Computed values

PBE0-D3(BJ)/SMD//B3LYP-D4 predicts that the transformation of Sn(OH)3(OSnF(OH)2) into SnF(OH)3 and Sn(OH)4 by reaction with H2O under aqueous conditions (undissociated molecules at 1 mol/L in pure water, no explicit solvent) (remark: checked against only a few measurements) has a Gibbs free energy of reaction at 25 °C of -6.8 kJ mol⁻¹.
DLPNO-CCSD(T)/CBS//B3LYP-D4 plus ωB97M-V/SMD solvation predicts that the aq. reaction producing SiH3(OH) + SiF(OH)2(CH2CH2CF3) from HF + Si(OH)2(OSiH3)(CH2CH2CF3) (undissociated molecules at 1 mol/L in pure water, no explicit solvent) (remark: checked against only a few measurements; the continuum hydrates HF too weakly) has a Gibbs free energy of reaction at 25 °C of -28.4 kJ mol⁻¹.
ωB97M-V/C-PCM//B3LYP-D4 predicts that the aqueous reaction HOOCCOOH + Ga(OH)2(NHGa(OH)2(H2O))(H2O) → Ga(OH)2(OC(O)(C(O)(OH)))(H2O) + Ga(OH)2(NH2)(H2O) (undissociated molecules at 1 mol/L in pure water, no explicit solvent) (remark: checked against only a few measurements) has a Gibbs free energy of reaction at 25 °C of -30.5 kJ mol⁻¹.
DLPNO-CCSD(T)/CBS//B3LYP-D4 plus ωB97M-V/SMD solvation gives the aqueous reaction HF + GeH2(OH)(GeH3) → H2O + GeH2F(GeH3) (undissociated molecules at 1 mol/L in pure water, no explicit solvent) (remark: checked against only a few measurements; the continuum hydrates HF too weakly) a Gibbs free energy of reaction at 25 °C of -29.6 kJ mol⁻¹.
LC-ωPBE-D3(BJ)/SMD//B3LYP-D4 predicts that the aqueous reaction H3PO4 + Y(OH)2(OYCl2(H2O))(H2O) → YCl2(OP(O)(OH)2)(H2O) + Y(OH)3(H2O) (undissociated molecules at 1 mol/L in pure water, no explicit solvent) (remark: checked against only a few measurements) has a Gibbs free energy of reaction at 25 °C of -7.4 kJ mol⁻¹.
ωB97M-V/SMD//B3LYP-D4 predicts that the transformation of Si(OH)(NH2)2(N(SiH3)2) into SiF(OH)(NH2)2 and SiH3(NHSiH3) by reaction with HF under aqueous conditions (undissociated molecules at 1 mol/L in pure water, no explicit solvent) (remark: checked against only a few measurements; the continuum hydrates HF too weakly) has a Gibbs free energy of reaction at 25 °C of -82.5 kJ mol⁻¹ and an electronic energy change of the reaction of -68.6 kJ mol⁻¹.
r2SCAN-D4/SMD//B3LYP-D4 gives the aqueous reaction HF + SnH3(GeH3) → GeH3F + SnH4 (undissociated molecules at 1 mol/L in pure water, no explicit solvent) (remark: checked against only a few measurements; the continuum hydrates HF too weakly) a Gibbs free energy of reaction at 25 °C of -12.2 kJ mol⁻¹.
LC-ωPBE-D3(BJ)/SMD//B3LYP-D4 predicts that the aqueous reaction HCl + As(OH)2(OAs(OH)2) → AsCl(OH)2 + As(OH)3 (undissociated molecules at 1 mol/L in pure water, no explicit solvent) (remark: checked against only a few measurements) has a Gibbs free energy of reaction at 25 °C of -29.6 kJ mol⁻¹.
ωB97M-V/C-PCM//B3LYP-D4 gives the aq. reaction producing H2O + GeHF(SiH3)(OSiH3) from H2O2 + GeHF(SiH3)2 (undissociated molecules at 1 mol/L in pure water, no explicit solvent) (remark: checked against only a few measurements) a Gibbs free energy of reaction at 25 °C of -442.8 kJ mol⁻¹.
LC-ωPBE-D3(BJ)/SMD//B3LYP-D4 gives the conversion of Y(OH)2(OY(OH)2(H2O))(H2O) into YF(OH)2(H2O) and Y(OH)3(H2O) by reaction with HF in water (undissociated molecules at 1 mol/L in pure water, no explicit solvent) (remark: checked against only a few measurements; the continuum hydrates HF too weakly) a Gibbs free energy of reaction at 25 °C of -28.8 kJ mol⁻¹.
ωB97M-V/C-PCM//B3LYP-D4 predicts that the aqueous reaction HF + [Si(OH)3(OIn(OH)3)]⁻ → Si(OH)4 + [InF(OH)3]⁻ (undissociated molecules at 1 mol/L in pure water, no explicit solvent) (remark: checked against only a few measurements; continuum solvation is poor at so high a charge) has a Gibbs free energy of reaction at 25 °C of -27.0 kJ mol⁻¹.
DLPNO-CCSD(T)/CBS//B3LYP-D4 plus ωB97M-V/SMD solvation gives the aqueous reaction CH3C(O)OOH + SiH(NH2)3 → CH3COOH + Si(OH)(NH2)3 (undissociated molecules at 1 mol/L in pure water, no explicit solvent) (remark: checked against only a few measurements) a Gibbs free energy of reaction at 25 °C of -458.5 kJ mol⁻¹.
r2SCAN-D4/SMD//B3LYP-D4 gives the aq. reaction producing Si(OH)4 + HfF3Cl from HCl + Si(OH)3(OHfF3) (undissociated molecules at 1 mol/L in pure water, no explicit solvent) (remark: checked against only a few measurements) a Gibbs free energy of reaction at 25 °C of -13.0 kJ mol⁻¹.
ωB97M-V/C-PCM//B3LYP-D4 gives the conversion of Zn(OH)(OIn(OH)2(H2O))(H2O)2 into InCl(OH)2(H2O) and Zn(OH)2(H2O)2 by reaction with HCl in water (undissociated molecules at 1 mol/L in pure water, no explicit solvent) (remark: checked against only a few measurements) a Gibbs free energy of reaction at 25 °C of -9.5 kJ mol⁻¹.
DLPNO-CCSD(T)/CBS//B3LYP-D4 plus ωB97M-V/SMD solvation gives the aqueous reaction H2O + GeH2(GeH3)2 → GeH4 + GeH2(OH)(GeH3) (undissociated molecules at 1 mol/L in pure water, no explicit solvent) (remark: checked against only a few measurements) a Gibbs free energy of reaction at 25 °C of 15.0 kJ mol⁻¹.
PBE0-D3(BJ)/SMD//B3LYP-D4 gives the exchange reaction Ge(OH)3(OGe(OH)3) + H3PO4 → P(O)(OH)2(OGe(OH)3) + Ge(OH)4 in aqueous medium (undissociated molecules at 1 mol/L in pure water, no explicit solvent) (remark: checked against only a few measurements) a Gibbs free energy of reaction at 25 °C of -1.5 kJ mol⁻¹.
ωB97M-V/SMD//B3LYP-D4 predicts that the exchange reaction Nb(O)(OH)2(ONb(O)(OH)2) + H3PO4 → P(O)(OH)2(ONb(O)(OH)2) + Nb(O)(OH)3 in aqueous medium (undissociated molecules at 1 mol/L in pure water, no explicit solvent) (remark: checked against only a few measurements) has a Gibbs free energy of reaction at 25 °C of -0.2 kJ mol⁻¹ and an electronic energy change of the reaction of 1.9 kJ mol⁻¹.
DLPNO-CCSD(T)/CBS//B3LYP-D4 plus ωB97M-V/SMD solvation gives the aqueous reaction H3PO4 + Zn(OH)(OSn(OH)3)(H2O)2 → Zn(OH)(OP(O)(OH)2)(H2O)2 + Sn(OH)4 (undissociated molecules at 1 mol/L in pure water, no explicit solvent) (remark: checked against only a few measurements) a Gibbs free energy of reaction at 25 °C of -70.6 kJ mol⁻¹.
LC-ωPBE-D3(BJ)/SMD//B3LYP-D4 predicts that the aq. reaction producing SiF2(GeH3)2 + H2 from HF + SiHF(GeH3)2 (undissociated molecules at 1 mol/L in pure water, no explicit solvent) (remark: checked against only a few measurements; the continuum hydrates HF too weakly) has a Gibbs free energy of reaction at 25 °C of -99.8 kJ mol⁻¹.
DLPNO-CCSD(T)/CBS//B3LYP-D4 plus ωB97M-V/SMD solvation gives the aqueous reaction HF + Si(NH2)3(SiH3) → SiF(NH2)3 + SiH4 (undissociated molecules at 1 mol/L in pure water, no explicit solvent) (remark: checked against only a few measurements; the continuum hydrates HF too weakly) a Gibbs free energy of reaction at 25 °C of -167.4 kJ mol⁻¹.
LC-ωPBE-D3(BJ)/SMD//B3LYP-D4 gives the aqueous reaction H2O + Sn(OH)3(OSn(OH)3) → Sn(OH)4 + Sn(OH)4 (undissociated molecules at 1 mol/L in pure water, no explicit solvent) (remark: checked against only a few measurements) a Gibbs free energy of reaction at 25 °C of -11.4 kJ mol⁻¹.
PBE0-D3(BJ)/SMD//B3LYP-D4 predicts that the aq. reaction producing CH3COOH + GeHF2(OSiH3) from CH3C(O)OOH + GeHF2(SiH3) (undissociated molecules at 1 mol/L in pure water, no explicit solvent) (remark: checked against only a few measurements) has a Gibbs free energy of reaction at 25 °C of -422.7 kJ mol⁻¹.
DLPNO-CCSD(T)/CBS//B3LYP-D4 plus ωB97M-V/SMD solvation predicts that the aqueous reaction H2O2 + SiH(SiH3)3 → SiH(OOH)(SiH3)2 + SiH4 (undissociated molecules at 1 mol/L in pure water, no explicit solvent) (remark: checked against only a few measurements) has a Gibbs free energy of reaction at 25 °C of -40.9 kJ mol⁻¹.
LC-ωPBE-D3(BJ)/SMD//B3LYP-D4 predicts that the aq. reaction producing SiH3(CH3) + SiF(OH)3 from H2O + SiF(OH)2(CH2SiH3) (undissociated molecules at 1 mol/L in pure water, no explicit solvent) (remark: checked against only a few measurements) has a Gibbs free energy of reaction at 25 °C of -84.2 kJ mol⁻¹.
ωB97M-V/SMD//B3LYP-D4 predicts that the aq. reaction producing GeH4 + GeHF(OH)2 from HF + GeH(OH)2(GeH3) (undissociated molecules at 1 mol/L in pure water, no explicit solvent) (remark: checked against only a few measurements; the continuum hydrates HF too weakly) has a Gibbs free energy of reaction at 25 °C of -50.1 kJ mol⁻¹ and an electronic energy change of the reaction of -40.7 kJ mol⁻¹.
ωB97M-V/C-PCM//B3LYP-D4 predicts that the aqueous reaction CH3C(O)OOH + Ge(GeH3)3(SiH2OH) → CH3COOH + Ge(GeH3)3(OSiH2OH) (undissociated molecules at 1 mol/L in pure water, no explicit solvent) (remark: checked against only a few measurements) has a Gibbs free energy of reaction at 25 °C of -438.1 kJ mol⁻¹.
LC-ωPBE-D3(BJ)/SMD//B3LYP-D4 gives the aq. reaction producing GeF(OH)(GeH3)2 + SiH4 from HF + Ge(OH)(GeH3)2(SiH3) (undissociated molecules at 1 mol/L in pure water, no explicit solvent) (remark: checked against only a few measurements; the continuum hydrates HF too weakly) a Gibbs free energy of reaction at 25 °C of -51.5 kJ mol⁻¹.
ωB97M-V/SMD//B3LYP-D4 predicts that the aqueous reaction H2O + Sc(OH)2(OScF(OH)(H2O))(H2O) → ScF(OH)2(H2O) + Sc(OH)3(H2O) (undissociated molecules at 1 mol/L in pure water, no explicit solvent) (remark: checked against only a few measurements) has a Gibbs free energy of reaction at 25 °C of 36.4 kJ mol⁻¹ and an electronic energy change of the reaction of 64.9 kJ mol⁻¹.
ωB97M-V/C-PCM//B3LYP-D4 gives the aq. reaction producing NH2Br + GaBrCl2(H2O) from Br2 + GaCl2(NH2)(H2O) (undissociated molecules at 1 mol/L in pure water, no explicit solvent) (remark: checked against only a few measurements) a Gibbs free energy of reaction at 25 °C of 38.0 kJ mol⁻¹.
DLPNO-CCSD(T)/CBS//B3LYP-D4 plus ωB97M-V/SMD solvation gives the aqueous reaction CH3C(O)OOH + H8Si4 (SMILES [SiH2]1[SiH2][SiH2][SiH2]1) → CH3COOH + H8OSi4 (SMILES O1[SiH2][SiH2][SiH2][SiH2]1) (undissociated molecules at 1 mol/L in pure water, no explicit solvent) (remark: checked against only a few measurements) a Gibbs free energy of reaction at 25 °C of -527.7 kJ mol⁻¹.
ωB97M-V/C-PCM//B3LYP-D4 gives the aqueous reaction H3PO4 + Sc(OH)2(OSc(OH)2(H2O))(H2O) → Sc(OH)2(OP(O)(OH)2)(H2O) + Sc(OH)3(H2O) (undissociated molecules at 1 mol/L in pure water, no explicit solvent) (remark: checked against only a few measurements) a Gibbs free energy of reaction at 25 °C of -10.4 kJ mol⁻¹.
LC-ωPBE-D3(BJ)/SMD//B3LYP-D4 predicts that the aq. reaction producing H2O + GeF3(OGeH3) from H2O2 + GeF3(GeH3) (undissociated molecules at 1 mol/L in pure water, no explicit solvent) (remark: checked against only a few measurements) has a Gibbs free energy of reaction at 25 °C of -331.6 kJ mol⁻¹.